First-principles data

Within HSE06, orthorhombic Nb4Pd in Fmmm is found to have a formation energy per atom of -0.16 eV/atom.
Within r2SCAN, tetragonal P3SiTa2 in P-4m2 is found to have a formation energy per atom of -0.62 eV/atom.
Within GAM, WMoN in Imma is found to have a formation energy per atom of 0.28 eV/atom.
Li2AuI in Fm-3m was studied in WC (remark: doubtful: it includes the strain energy of another functional's geometry), where its formation energy per atom equals -0.59 eV/atom.
Within r2SCAN, trigonal ordered K0.5Na0.5CuTe in P-3m1 is found to have a formation energy per atom of -0.66 eV/atom.
tetragonal In2Nb2NiPdZn2 in P-4m2 was studied in PBEsol, where its formation energy per atom equals -0.03 eV/atom.
cubic FeMnNbSn in F-43m was studied in LDA, where its formation energy per atom equals -0.16 eV/atom.
Au2AgZn4 in R-3m was studied in rev-vdW-DF2 (remark: doubtful: it includes the strain energy of another functional's geometry), where its formation energy per atom equals -0.15 eV/atom.
Ta4CuAgAl6 in C2/m was studied in MACE-MPA-0 (machine-learned potential), where its formation energy per atom equals -0.17 eV/atom.
Within PET-MAD-S 1.6 (machine-learned potential), orthorhombic LiNa5Po2Te in Imm2 is found to have a formation energy per atom of -1.03 eV/atom.
tetragonal Ba2SrZn in P4/mmm was studied in r2SCAN, where its formation energy per atom equals -0.10 eV/atom.
Within r2SCAN+rVV10, Ge5Pb3C6 in Cm (remark: doubtful: it includes the strain energy of another functional's geometry) is found to have a formation energy per atom of 0.69 eV/atom.
Within WC, orthorhombic C2N2Nb3Zr in Pmmm (remark: doubtful: it includes the strain energy of another functional's geometry) is found to have a formation energy per atom of -1.21 eV/atom.
orthorhombic ordered In0.2Ga0.4Al0.4N in Imm2 was studied in r2SCAN, where its formation energy per atom equals -0.88 eV/atom.
orthorhombic Ca2CdPd2 in Immm was studied in r2SCAN+D3(BJ)-ATM, where its formation energy per atom equals -0.68 eV/atom.
Within LDA, tetragonal ordered CdS0.25Se0.75 in P-4m2 (remark: doubtful: it includes the strain energy of another functional's geometry) is found to have a formation energy per atom of -0.57 eV/atom.